Within binary-encounter-Bethe (BEB) theory on Hartree-Fock orbitals with an ωB97M-V threshold, gaseous Ti(SH)3 (name: tris(sulfanyl)titanium) (remark: not checked against measurements; its ionization threshold is unsure) is found to have an electron-impact ionization rate constant (Maxwellian EEDF, Te = 2 eV) of 5.7e-16 m³/s, an electron-impact ionization rate constant (Maxwellian EEDF, Te = 3 eV) of 4.3e-15 m³/s and an electron-impact ionization rate constant (Maxwellian EEDF, Te = 5 eV) of 2.6e-14 m³/s.